Calculated properties

a-InGaZnO (In:Ga:Zn = 1:1:2), O atom (bonded to 1 Ga and 3 Zn at 1.82 to 2.07 Å), non-defective cell, melt-quench realization 7
functional: DFT-r2SCAN
remark: such values missed their lab check; a learned potential made the glass
¹⁷O QCC (C_Q): -2.51 MHz
EFG asymmetry parameter η: 0.25

Ga-Zn-O in the amorphous phase (Ga:Zn at. ratio 2:1), O atom (bonded to 2 Ga and 1 Zn; 3.32 Å from the defect) at an O vacancy (charge 0; the missing O was bonded to 2 Ga and 1 Zn; nearest metals Zn at 1.3 Å, Ga at 1.6 Å, Ga at 2.8 Å, Ga at 3.2 Å and Ga at 3.5 Å)
functional: HSE06 on r2SCAN geometries
remark: such values missed their lab check; a learned potential made the glass; includes a lasting rearrangement of the glass
¹⁷O QCC (C_Q): 3.34 MHz

In-Zn-O in the amorphous phase (In:Zn at. ratio 1:2), O atom (bonded to 2 In and 3 Zn; 2.96 Å from the defect) at an O vacancy with one H 2.9 Å away (charge -1; as H on metal; the missing O was bonded to 1 In and 3 Zn; the metals nearest to the vacant site are Zn at 1.5 Å, Zn at 1.6 Å, Zn at 1.9 Å, In at 2.7 Å and In at 2.9 Å)
functional: HSE06 on r2SCAN geometries
remark: such values missed their lab check; a learned potential made the glass; metals trap two of the electrons, and in HSE06 such forms are almost never as stable as charge +1
¹⁷O QCC (C_Q): -1.35 MHz

Ga-Zn-O in the amorphous phase (Ga:Zn at. ratio 5:1), O atom (bonded to 2 Ga and 1 Zn; 3.56 Å from the defect) at an O vacancy holding one H (charge +1; as H on metal; the missing O was bonded to 3 Ga; nearest metals Ga at 1.9 Å, Ga at 2.0 Å, Ga at 2.3 Å, Ga at 3.4 Å and Ga at 3.4 Å)
functional: DFT-r2SCAN
remark: such values missed their lab check; a learned potential made the glass
¹⁷O QCC (C_Q): 4.09 MHz
EFG asymmetry parameter η: 0.74

In-Ga-O in the amorphous phase (In:Ga at. ratio 1:5), O atom (bonded to 3 Ga; 2.65 Å from the defect) at interstitial H (charge +1; as a hydroxyl; nearest metals Ga at 2.4 Å, Ga at 2.5 Å, In at 2.5 Å, Ga at 2.7 Å and Ga at 3.3 Å)
functional: DFT-r2SCAN
remark: such values missed their lab check; a learned potential made the glass
¹⁷O QCC (C_Q): 7.42 MHz
EFG asymmetry parameter η: 0.07

a-InGaZnO (In:Ga:Zn = 3:2:1), O atom (bonded to 3 In; 3.87 Å from the defect) at interstitial H (charge -1; as H on metal; nearest metals Zn at 1.7 Å, Zn at 1.8 Å, Ga at 3.1 Å, Zn at 3.1 Å and Ga at 3.2 Å)
functional: LAK on r2SCAN geometries
remark: such values missed their lab check; a learned potential made the glass; usually not the lowest form at this charge
¹⁷O QCC (C_Q): 5.27 MHz

a-InGaZnO (In:Ga:Zn = 4:1:1), O atom (bonded to 4 In; 3.28 Å from the defect) at an O vacancy holding one H (charge -1; as H on metal; the missing O was bonded to 3 In and 1 Zn; nearest metals In at 1.9 Å, Zn at 2.2 Å, In at 2.3 Å, In at 2.5 Å and Ga at 3.2 Å)
functional: HSE06 on r2SCAN geometries
remark: such values missed their lab check; a learned potential made the glass; it may ionize in a larger cell; metals trap two of the electrons, and in HSE06 such forms are almost never as stable as charge +1
¹⁷O QCC (C_Q): 2.76 MHz

Ga-Zn-O in the amorphous phase (Ga:Zn at. ratio 1:2), O atom (bonded to 1 Ga and 3 Zn; 2.96 Å from the defect) at an O vacancy (charge 0; the missing O was bonded to 1 Ga and 3 Zn; nearest metals Zn at 1.7 Å, Zn at 1.8 Å, Zn at 1.9 Å, Ga at 3.0 Å and Zn at 3.2 Å)
functional: HSE06 on r2SCAN geometries
remark: such values missed their lab check; a learned potential made the glass; includes a lasting rearrangement of the glass
¹⁷O QCC (C_Q): 4.52 MHz

amorphous In-Zn oxide (In:Zn = 5:1), O atom (bonded to 3 In and 1 Zn; 2.52 Å from the defect) at interstitial H (charge -1; as H on metal; nearest metals In at 1.8 Å, In at 1.9 Å, In at 2.1 Å, Zn at 3.1 Å and In at 3.4 Å)
functional: DFT-r2SCAN
remark: such values missed their lab check; a learned potential made the glass; the structure isn't a minimum in HSE06; usually not the lowest form at this charge
¹⁷O QCC (C_Q): 1.68 MHz
EFG asymmetry parameter η: 0.34

a-InGaZnO (In:Ga:Zn = 2:1:2), O atom (bonded to 3 In and 1 Ga; 3.44 Å from the defect) at an O vacancy (charge 0; the missing O was bonded to 1 In, 1 Ga and 1 Zn; nearest metals Ga at 1.6 Å, In at 1.6 Å, Zn at 2.0 Å, In at 3.3 Å and Zn at 3.4 Å)
functional: DFT-r2SCAN
remark: such values missed their lab check; a learned potential made the glass
¹⁷O QCC (C_Q): 2.50 MHz
EFG asymmetry parameter η: 0.49

InGaZnO$_4$ quenched into the amorphous state at 3 K ps⁻¹, O atom (bonded to 1 In, 1 Ga and 2 Zn; 2.93 Å from the defect) at an O vacancy (charge 0; the missing O was bonded to 1 In, 1 Ga and 1 Zn; nearest metals Ga at 1.6 Å, Zn at 1.6 Å, In at 1.9 Å, Ga at 3.5 Å and Ga at 3.6 Å)
functional: LAK on r2SCAN geometries
remark: such values missed their lab check; a learned potential made the glass; the sign means little, as η is near 1
¹⁷O QCC (C_Q): -0.74 MHz

a-InGaZnO (In:Ga:Zn = 1:3:6), O atom (bonded to 1 Ga and 2 Zn; 3.99 Å from the defect) at an O vacancy holding two H (charge 0; as two H on metals; the missing O was bonded to 1 Ga and 3 Zn; nearest metals Ga at 1.6 Å, Zn at 2.1 Å, Zn at 2.2 Å, Zn at 2.7 Å and Zn at 3.4 Å)
functional: DFT-r2SCAN
remark: such values missed their lab check; a learned potential made the glass
¹⁷O QCC (C_Q): 5.77 MHz
EFG asymmetry parameter η: 0.20

a-InGaZnO (In:Ga:Zn = 2:1:1), O atom (bonded to 2 Ga and 1 Zn; 2.98 Å from the defect) at two interstitial H from a split H2 (charge 0; as one H on metal and a hydroxyl; the metals nearest to either H are In at 1.7 Å, Zn at 2.5 Å, Ga at 2.6 Å, In at 2.6 Å and Ga at 3.0 Å)
functional: LAK on r2SCAN geometries
remark: such values missed their lab check; a learned potential made the glass; the structure isn't a minimum in HSE06
¹⁷O QCC (C_Q): 4.00 MHz

Ga-Zn-O in the amorphous phase (Ga:Zn at. ratio 1:1), O atom (bonded to 3 Ga and 1 Zn; to 2 Ga and 1 Zn without the defect; 2.85 Å from the defect) at an O vacancy (charge 0; the missing O was bonded to 2 Ga and 1 Zn; nearest metals Ga at 1.5 Å, Ga at 1.6 Å, Zn at 2.3 Å, Zn at 3.3 Å and Ga at 3.6 Å)
functional: LAK on r2SCAN geometries
remark: such values missed their lab check; a learned potential made the glass
¹⁷O QCC (C_Q): -3.44 MHz

a-InGaZnO (In:Ga:Zn = 2:1:3), O atom (bonded to 1 In, 1 Ga and 2 Zn at 1.88 to 2.20 Å), non-defective cell, melt-quench realization 4
functional: HSE06 on r2SCAN geometries
remark: such values missed their lab check; a learned potential made the glass
¹⁷O QCC (C_Q): -3.30 MHz

amorphous In-Ga-Zn oxide (In:Ga:Zn = 1:2:1), O atom (bonded to 1 In and 2 Ga; to 2 Ga without the defect; 3.12 Å from the defect) at an O vacancy (charge +2; the missing O was bonded to 1 In and 2 Zn; nearest metals Zn at 2.0 Å, In at 2.0 Å, Zn at 2.1 Å, Ga at 3.5 Å and In at 3.7 Å)
functional: DFT-r2SCAN
remark: such values missed their lab check; a learned potential made the glass; includes a lasting rearrangement of the glass
¹⁷O QCC (C_Q): 4.63 MHz
EFG asymmetry parameter η: 0.30

a-InGaZnO (In:Ga:Zn = 3:1:1), O atom (bonded to 3 In and 1 Zn; 3.55 Å from the defect) at interstitial H (charge +1; as a hydroxyl; nearest metals Ga at 2.4 Å, Zn at 2.4 Å, Zn at 2.7 Å, In at 3.0 Å and In at 3.2 Å)
functional: HSE06 on r2SCAN geometries
remark: such values missed their lab check; a learned potential made the glass
¹⁷O QCC (C_Q): 3.24 MHz

a-InGaZnO (In:Ga:Zn = 1:4:1), O atom (bonded to 2 Ga and 1 Zn; 2.95 Å from the defect) at an O vacancy holding one H (charge +1; as H on metal; the missing O was bonded to 1 In, 1 Ga and 2 Zn; nearest metals Zn at 1.9 Å, Zn at 1.9 Å, In at 2.2 Å, Ga at 2.5 Å and Ga at 3.6 Å)
functional: HSE06 on r2SCAN geometries
remark: such values missed their lab check; a learned potential made the glass
¹⁷O QCC (C_Q): 3.93 MHz

amorphous form of In$_2$O$_3$, O atom (bonded to 4 In; 3.03 Å from the defect) at an O vacancy holding one H (charge -1; as H on metal; the missing O was bonded to 4 In; nearest metals In at 1.9 Å, In at 2.2 Å, In at 2.4 Å, In at 2.4 Å and In at 3.4 Å)
functional: DFT-r2SCAN
remark: such values missed their lab check; a learned potential made the glass; it may ionize in a larger cell; metals trap two of the electrons, and in HSE06 such forms are almost never as stable as charge +1; includes a lasting rearrangement of the glass
¹⁷O QCC (C_Q): -1.69 MHz
EFG asymmetry parameter η: 0.81

In-Ga-O in the amorphous phase (In:Ga at. ratio 2:1), O atom (bonded to 4 In; to 3 In and 1 Ga without the defect; 2.64 Å from the defect) at an O vacancy (charge +2; the missing O was bonded to 4 In; nearest metals In at 2.2 Å, In at 2.3 Å, In at 2.3 Å, In at 2.5 Å and In at 3.6 Å)
functional: LAK on r2SCAN geometries
remark: such values missed their lab check; a learned potential made the glass
¹⁷O QCC (C_Q): 1.58 MHz

amorphous In-Ga oxide (In:Ga = 3:1), O atom (neighbours In at 2.10 Å (which has 5 O), In at 2.14 Å (5 O), In at 2.18 Å (5 O); 2.86 Å from the defect) at an O vacancy (charge +2; the missing O was bonded to 4 In; nearest metals In at 2.2 Å, In at 2.4 Å, In at 2.7 Å, In at 2.7 Å and In at 3.3 Å)
functional: LAK on r2SCAN geometries
remark: such values missed their lab check; a learned potential made the glass; includes a lasting rearrangement of the glass
¹⁷O QCC (C_Q): 4.81 MHz
EFG asymmetry parameter η: 0.43

amorphous form of Ga$_2$O$_3$, O atom (bonded to 3 Ga at 1.81 to 1.95 Å), non-defective cell, melt-quench realization 5
functional: DFT-r2SCAN
remark: such values missed their lab check; a learned potential made the glass
¹⁷O QCC (C_Q): 3.98 MHz
EFG asymmetry parameter η: 0.59

In-Ga-O in the amorphous phase (In:Ga at. ratio 1:1), O atom (neighbours In at 2.09 Å (which has 6 O), In at 2.18 Å (5 O), In at 2.23 Å (6 O); 3.17 Å from the defect) at an O vacancy holding one H (charge -1; as H on metal; the missing O was bonded to 2 In and 1 Ga; nearest metals Ga at 1.9 Å, In at 2.3 Å, In at 2.5 Å, In at 3.6 Å and Ga at 3.7 Å)
functional: LAK on r2SCAN geometries
remark: such values missed their lab check; a learned potential made the glass; it may ionize in a larger cell; metals trap two of the electrons, and in HSE06 such forms are almost never as stable as charge +1
¹⁷O QCC (C_Q): 3.89 MHz
EFG asymmetry parameter η: 0.75

amorphous In-Ga oxide (In:Ga = 1:2), O atom (bonded to 3 Ga; 2.70 Å from the defect) at interstitial H (charge -1; as a hydroxyl; nearest metals Ga at 2.4 Å, In at 2.8 Å, Ga at 2.9 Å, Ga at 3.1 Å and Ga at 3.4 Å)
functional: LAK on r2SCAN geometries
remark: such values missed their lab check; a learned potential made the glass; metals trap two of the electrons, and in HSE06 such forms are almost never as stable as charge +1
¹⁷O QCC (C_Q): 5.03 MHz

a-InGaZnO (In:Ga:Zn = 10:1:1), O atom (bonded to 3 In at 2.06 to 2.14 Å), non-defective cell, melt-quench realization 7
functional: HSE06 on r2SCAN geometries
remark: such values missed their lab check; a learned potential made the glass
¹⁷O QCC (C_Q): -4.08 MHz

In-Zn-O in the amorphous phase (In:Zn at. ratio 1:1), O atom (bonded to 3 In and 1 Zn; to 2 In and 1 Zn without the defect; 3.54 Å from the defect) at an O vacancy holding one H (charge -1; as H on metal; the missing O was bonded to 1 In and 3 Zn; nearest metals Zn at 2.2 Å, Zn at 2.2 Å, Zn at 2.2 Å, In at 2.3 Å and Zn at 2.7 Å)
functional: DFT-r2SCAN
remark: such values missed their lab check; a learned potential made the glass; it may ionize in a larger cell; metals trap two of the electrons, and in HSE06 such forms are almost never as stable as charge +1
¹⁷O QCC (C_Q): 2.63 MHz
EFG asymmetry parameter η: 0.20

In-Zn-O in the amorphous phase (In:Zn at. ratio 1:5), O atom (bonded to 1 In and 3 Zn at 1.93 to 2.15 Å), non-defective cell, melt-quench realization 5
functional: DFT-r2SCAN
remark: such values missed their lab check; a learned potential made the glass
¹⁷O QCC (C_Q): -2.45 MHz
EFG asymmetry parameter η: 0.44

a-InGaZnO (In:Ga:Zn = 2:3:1), O atom (bonded to 1 In and 2 Ga; 3.50 Å from the defect) at an O vacancy with one H 2.9 Å away (charge -1; as H on metal; the missing O was bonded to 2 In and 2 Ga; the metals nearest to the vacant site are Zn at 0.9 Å, In at 2.2 Å, In at 2.4 Å, Ga at 2.6 Å and Zn at 3.4 Å)
functional: DFT-r2SCAN
remark: such values missed their lab check; a learned potential made the glass; metals trap two of the electrons, and in HSE06 such forms are almost never as stable as charge +1
¹⁷O QCC (C_Q): 5.99 MHz
EFG asymmetry parameter η: 0.09

a-InGaZnO (In:Ga:Zn = 5:1:6), O atom (bonded to 2 In and 3 Zn; 2.71 Å from the defect) at an O vacancy holding one H (charge +1; as H on metal; the missing O was bonded to 1 In and 2 Zn; nearest metals Zn at 1.9 Å, Zn at 2.0 Å, In at 2.3 Å, Zn at 2.8 Å and Zn at 3.1 Å)
functional: LAK on r2SCAN geometries
remark: such values missed their lab check; a learned potential made the glass; includes a lasting rearrangement of the glass
¹⁷O QCC (C_Q): 1.68 MHz

In-Zn-O in the amorphous phase (In:Zn at. ratio 2:1), O atom (bonded to 3 In and 1 Zn; 3.95 Å from the defect) at an O vacancy holding two H (charge +2; as one H on metal and a hydroxyl; the missing O was bonded to 4 In; nearest metals In at 2.1 Å, In at 2.3 Å, In at 2.3 Å, In at 2.7 Å and Zn at 3.7 Å)
functional: HSE06 on r2SCAN geometries
remark: such values missed their lab check; a learned potential made the glass
¹⁷O QCC (C_Q): 3.31 MHz

a-InGaZnO (In:Ga:Zn = 3:1:2), O atom (bonded to 2 In and 1 Ga; 3.40 Å from the defect) at two interstitial H from a split H2 (charge 0; as one H on metal and a hydroxyl; the metals nearest to either H are Zn at 1.6 Å, Zn at 1.9 Å, Ga at 2.3 Å, Zn at 2.5 Å and In at 2.7 Å)
functional: LAK on r2SCAN geometries
remark: such values missed their lab check; a learned potential made the glass; includes a lasting rearrangement of the glass
¹⁷O QCC (C_Q): 4.62 MHz

amorphous In-Zn oxide (In:Zn = 1:3), O atom (bonded to 1 In and 3 Zn; 3.32 Å from the defect) at an O vacancy with one H 3.4 Å away (charge -1; as H on metal; the missing O was bonded to 3 In and 1 Zn; the metals nearest to the vacant site are In at 1.7 Å, Zn at 2.0 Å, Zn at 2.2 Å, Zn at 2.7 Å and Zn at 3.0 Å)
functional: DFT-r2SCAN
remark: such values missed their lab check; a learned potential made the glass; it may ionize in a larger cell; metals trap two of the electrons, and in HSE06 such forms are almost never as stable as charge +1
¹⁷O QCC (C_Q): 3.14 MHz
EFG asymmetry parameter η: 0.85